{"compound": "amorphous In-Ga-Zn oxide (In:Ga:Zn = 1:3:2)", "system": "O atom (bonded to 1 In and 2 Ga; 3.26 Å from the defect) at an O vacancy with one H 3.6 Å away (charge -1; as H on metal; the missing O was bonded to 1 Ga and 3 Zn; the metals nearest to the vacant site are Zn at 1.2 Å, Ga at 1.6 Å, Zn at 2.4 Å, Ga at 3.0 Å and Ga at 3.5 Å)", "method": "LAK on r²SCAN geometries", "remark": "such values missed their lab check; a learned potential made the glass; metals trap two of the electrons, and in HSE06 such forms are almost never as stable as charge +1", "C_Q(¹⁷O) [MHz]": 5.25}
{"compound": "non-crystalline In–Ga–Zn oxide with [In]:[Ga]:[Zn] = 4:1:1", "system": "O atom (bonded to 1 In, 1 Ga and 1 Zn at 1.83 to 2.12 Å), defect-free, melt-quenched sample 7", "method": "r²SCAN", "remark": "such values missed their lab check; a learned potential made the glass", "C_Q(¹⁷O) [MHz]": 2.97, "electric field gradient asymmetry parameter": 0.83}
{"compound": "non-crystalline In–Ga–Zn oxide with [In]:[Ga]:[Zn] = 2:3:1", "system": "O atom (bonded to 2 In and 1 Ga; 2.60 Å from the defect) at an O vacancy holding one H (charge -1; as H on metal; the missing O was bonded to 1 In and 2 Ga; nearest metals In at 1.8 Å, Ga at 1.8 Å, Ga at 2.4 Å, Zn at 2.8 Å and In at 2.9 Å)", "method": "r²SCAN", "remark": "such values missed their lab check; a learned potential made the glass; metals trap two of the electrons, and in HSE06 such forms are almost never as stable as charge +1", "C_Q(¹⁷O) [MHz]": 5.13, "electric field gradient asymmetry parameter": 0.51}
{"compound": "amorphous indium zinc oxide with an atomic In:Zn ratio of 2:1", "system": "O atom (of a hydroxyl; neighbours In at 2.07 Å (which has 5 O), In at 2.15 Å (6 O); H at 0.989 Å; 0.99 Å from the defect) at interstitial H (charge +1; as a hydroxyl; nearest metals Zn at 2.4 Å, In at 2.6 Å, In at 2.7 Å, In at 2.7 Å and Zn at 3.0 Å)", "method": "LAK on r²SCAN geometries", "remark": "such values missed their lab check; a learned potential made the glass; includes a lasting rearrangement of the glass; the sign means little, as η is near 1", "C_Q(¹⁷O) [MHz]": 5.82, "electric field gradient asymmetry parameter": 1}
{"compound": "non-crystalline In–Ga–Zn oxide with [In]:[Ga]:[Zn] = 1:4:1", "system": "O atom (bonded to 1 In and 2 Ga at 1.85 to 2.11 Å) (the higher in coupling of 2 such), defect-free, melt-quenched sample 7", "method": "r²SCAN", "remark": "such values missed their lab check; a learned potential made the glass", "C_Q(¹⁷O) [MHz]": 5.58, "electric field gradient asymmetry parameter": 0.56}
{"compound": "amorphous gallium zinc oxide with an atomic Ga:Zn ratio of 2:1", "system": "O atom (bonded to 2 Ga and 1 Zn; 3.89 Å from the defect) at an O vacancy (charge +2; the missing O was bonded to 2 Ga and 1 Zn; nearest metals Zn at 2.6 Å, Zn at 3.0 Å, Ga at 3.1 Å, Ga at 3.2 Å and Ga at 3.6 Å)", "method": "LAK on r²SCAN geometries", "remark": "such values missed their lab check; a learned potential made the glass", "C_Q(¹⁷O) [MHz]": 5.40}
{"compound": "amorphous In-Zn oxide (In:Zn = 1:2)", "system": "O atom (bonded to 1 In and 3 Zn; 2.99 Å from the defect) at interstitial H (charge -1; as H on metal; nearest metals Zn at 1.6 Å, In at 1.8 Å, Zn at 2.3 Å, Zn at 3.3 Å and In at 3.4 Å)", "method": "r²SCAN", "remark": "such values missed their lab check; a learned potential made the glass; usually not the lowest form at this charge", "C_Q(¹⁷O) [MHz]": 2.94, "electric field gradient asymmetry parameter": 0.86}
{"compound": "non-crystalline In–Ga–Zn oxide with [In]:[Ga]:[Zn] = 2:1:2", "system": "O atom (bonded to 2 In and 2 Ga; 3.41 Å from the defect) at interstitial H (charge +1; as a hydroxyl; nearest metals Zn at 2.5 Å, Zn at 2.5 Å, Ga at 2.5 Å, In at 2.7 Å and In at 3.2 Å)", "method": "HSE06 on r²SCAN geometries", "remark": "such values missed their lab check; a learned potential made the glass", "C_Q(¹⁷O) [MHz]": 1.90}
{"compound": "amorphous gallium zinc oxide with an atomic Ga:Zn ratio of 5:1", "system": "O atom (bonded to 3 Ga; 3.73 Å from the defect) at interstitial H (charge +1; as a hydroxyl; nearest metals Ga at 2.3 Å, Ga at 2.8 Å, Ga at 2.9 Å, Zn at 2.9 Å and Ga at 3.1 Å)", "method": "HSE06 on r²SCAN geometries", "remark": "such values missed their lab check; a learned potential made the glass", "C_Q(¹⁷O) [MHz]": 5.06}
{"compound": "amorphous Ga-Zn oxide (Ga:Zn = 1:5)", "system": "O atom (bonded to 1 Ga and 2 Zn; 2.72 Å from the defect) at an O vacancy (charge 0; the missing O was bonded to 2 Ga and 1 Zn; nearest metals Ga at 1.6 Å, Ga at 1.8 Å, Zn at 2.5 Å, Zn at 3.0 Å and Zn at 3.4 Å)", "method": "LAK on r²SCAN geometries", "remark": "such values missed their lab check; a learned potential made the glass", "C_Q(¹⁷O) [MHz]": 4.87}
{"compound": "amorphous indium gallium oxide with an atomic In:Ga ratio of 1:5", "system": "O atom (bonded to 1 In and 2 Ga; 2.85 Å from the defect) at interstitial H (charge -1; as H on metal; nearest metals Ga at 1.6 Å, Ga at 2.9 Å, In at 3.4 Å, In at 3.4 Å and Ga at 3.5 Å)", "method": "r²SCAN", "remark": "such values missed their lab check; a learned potential made the glass; usually not the lowest form at this charge", "C_Q(¹⁷O) [MHz]": 5.41, "electric field gradient asymmetry parameter": 0.51}
{"compound": "amorphous indium gallium oxide with an atomic In:Ga ratio of 1:2", "system": "O atom (bonded to 2 In and 2 Ga; to 2 In and 1 Ga without the defect; 2.61 Å from the defect) at interstitial H (charge -1; as H on metal; nearest metals In at 1.8 Å, Ga at 1.9 Å, Ga at 2.6 Å, In at 2.7 Å and Ga at 3.2 Å)", "method": "LAK on r²SCAN geometries", "remark": "such values missed their lab check; a learned potential made the glass; usually not the lowest form at this charge", "C_Q(¹⁷O) [MHz]": 2.92}
{"compound": "amorphous In-Ga-Zn oxide (In:Ga:Zn = 3:2:1)", "system": "O atom (bonded to 2 In, 1 Ga and 1 Zn; 3.06 Å from the defect) at an O vacancy holding one H (charge -1; as H on metal; the missing O was bonded to 2 In and 2 Ga; nearest metals Ga at 1.6 Å, Ga at 1.7 Å, In at 2.5 Å, In at 2.9 Å and In at 3.5 Å)", "method": "LAK on r²SCAN geometries", "remark": "such values missed their lab check; a learned potential made the glass; metals trap two of the electrons, and in HSE06 such forms are almost never as stable as charge +1; includes a lasting rearrangement of the glass", "C_Q(¹⁷O) [MHz]": -2.49}
{"compound": "non-crystalline In–Ga–Zn oxide with [In]:[Ga]:[Zn] = 3:1:1", "system": "O atom (bonded to 2 In and 2 Zn; 3.05 Å from the defect) at interstitial H (charge +1; as a hydroxyl; nearest metals In at 2.4 Å, Zn at 2.5 Å, Zn at 2.6 Å, In at 2.6 Å and In at 2.6 Å)", "method": "r²SCAN", "remark": "such values missed their lab check; a learned potential made the glass; the sign means little, as η is near 1", "C_Q(¹⁷O) [MHz]": -2.22, "electric field gradient asymmetry parameter": 0.99}
{"compound": "amorphous indium gallium oxide with an atomic In:Ga ratio of 1:1", "system": "O atom (bonded to 2 In and 2 Ga; to 2 In and 1 Ga without the defect; 3.97 Å from the defect) at an O vacancy holding one H (charge -1; as H on metal; the missing O was bonded to 1 In and 2 Ga; nearest metals Ga at 1.7 Å, In at 2.0 Å, Ga at 3.0 Å, Ga at 3.5 Å and Ga at 3.5 Å)", "method": "LAK on r²SCAN geometries", "remark": "such values missed their lab check; a learned potential made the glass; it may ionize in a larger cell; metals trap two of the electrons, and in HSE06 such forms are almost never as stable as charge +1; includes a lasting rearrangement of the glass", "C_Q(¹⁷O) [MHz]": 2.03}
{"compound": "amorphous indium gallium oxide with an atomic In:Ga ratio of 2:1", "system": "O atom (bonded to 1 In and 2 Ga; 3.30 Å from the defect) at interstitial H (charge +1; as a hydroxyl; nearest metals In at 2.5 Å, In at 2.7 Å, In at 2.7 Å, In at 2.8 Å and In at 2.9 Å)", "method": "r²SCAN", "remark": "such values missed their lab check; a learned potential made the glass", "C_Q(¹⁷O) [MHz]": 5.34, "electric field gradient asymmetry parameter": 0.10}